Formula; Space group; Case; Method; Remark; Surface energy per unit area [J/m2]
Zr2TiGe2; P4/mbm; (100) surface, 10.4 Å film; DFT (PBEsol); -; 2.37
wolframite-type ScTaO4; P2/c; (110) surface, 11.0 Å film; MS2; doubtful: it includes the strain energy of another functional's geometry; 1.62
Nb5WMn4; P4/mmm; (101) surface, 12.0 Å film; MACE-MPA-0 (machine-learned potential); -; 2.57
Ti2PtAl3; P63/mmc; (10-10) surface, 4.5 Å film; MACE-MPA-0 (machine-learned potential); -; 1.58
TiCoAgAl; P4mm; (110) slab, 16.1 Å thick; rVV10; doubtful: it includes the strain energy of another functional's geometry; 1.55
Ti2Pd3; Cmcm; (010) slab, 9.4 Å thick; MEAM (force field); doubtful; 2.01
Ga2Al3N5; C2/m; (100) surface, 9.8 Å film; DFT-LDA; doubtful: it includes the strain energy of another functional's geometry; 2.02
NaLi2CrO4; I-42m; (100) slab, 10.0 Å thick; DFT (PBEsol); -; 0.61